First-principles data

the gas-phase dissociative electron attachment e⁻ + HfCl(NMe2) → HfCl + NMe2⁻
functional: PBE0-D3(BJ)//ωB97X-D3(BJ)
remark: not checked against measurements; the spin-orbit correction may lower a closed shell slightly too much
thermochemical threshold energy at 0 K: 3.60 eV

H interstitial in amorphous In-Ga-O (In:Ga = 3:1), charge -1, as a hydroxyl whose O is bonded to In at 2.15 Å, In at 2.19 Å, with the next O 1.83 Å from H
functional: r2SCAN
remark: a learned potential made the glass; this method's wavenumbers just missed their lab check
harmonic O-H stretch wavenumber: 3388 cm-1
O-H bond length: 0.982 Å
Bader charge of H: 0.60 e

freestanding (111)-oriented film of cubic HfO2 (P-43m, 5 cation layers thick), bare, held to its symmetry
functional: r²SCAN+rVV10
remark: the same calculation in HSE06 missed its lab check; keeps its phase only while its symmetry is held; the k-mesh can miss a band edge
ionisation energy (from the bulk band edge, face with the higher vacuum level): 7.73 eV
ionisation energy (from the bulk band edge, face with the lower vacuum level): 7.68 eV

gas-phase reaction In(OMe)3 + H2S → In(OMe)2(SH) + MeOH
functional: r²SCAN-D4//PBE0-D3(BJ)
remark: not checked against measurements
reaction enthalpy at 298 K: -68.5 kJ/mol